DFT results

1. Cu2FePd (space group P4mm), +2% strain along the [100] axis, no transverse cell relaxation: WC near-Fermi-level density of states (DOS, window half-width ≈ 0.2 eV) 0.611 states/eV per atom, average Fermi velocity 4.151 10⁵ m/s, spin polarization ratio near the Fermi energy -47.53 %, maximum local spin moment 2.881 μB
2. C3Si5 (space group Amm2), at a pressure of 8 GPa: DFT (PBEsol) near-Fermi-level density of states (DOS, window half-width ≈ 0.2 eV) 0.281 states/eV per atom
3. Zr4RhIn (space group P4/mmm): vdW-DF2 near-Fermi-level density of states (DOS, window half-width ≈ 0.2 eV) 0.799 states/eV per atom
4. CoCu2Sn2 (space group P3m1), at a pressure of 16 GPa: HSE06 hybrid DFT near-Fermi-level density of states (DOS, window half-width ≈ 0.2 eV) 0.284 states/eV per atom
5. SSe3Ti2 (space group Pm), uniaxial strain ∥ [100]: +3%: r2SCAN+D3(BJ) near-Fermi-level density of states (DOS, window half-width ≈ 0.2 eV) 0.188 states/eV per atom, energy relative to the unstrained structure 2.127 meV/atom, σ_uniaxial (tensile > 0) 0.995 GPa
6. CGeSn2 (space group P63mc), under biaxial strain of -3.6% in the (10-10) plane, other dimensions fixed: HSE06 hybrid DFT near-Fermi-level density of states (DOS, window half-width ≈ 0.2 eV) 0.097 states/eV per atom, energy relative to the unstrained structure 37.86 meV/atom, average in-plane stress (tensile positive) -8.455 GPa
7. TaNbWMo (space group I4/mmm): DFT-LDA near-Fermi-level density of states (DOS, window half-width ≈ 0.2 eV) 0.632 states/eV per atom
8. GaPPt5 (space group P4/mmm), uniaxial strain ∥ [110]: -1.5%: r2SCAN meta-GGA near-Fermi-level density of states (DOS, window half-width ≈ 0.2 eV) 0.161 states/eV per atom, energy relative to the unstrained structure 3.662 meV/atom, σ_uniaxial (tensile > 0) -5.258 GPa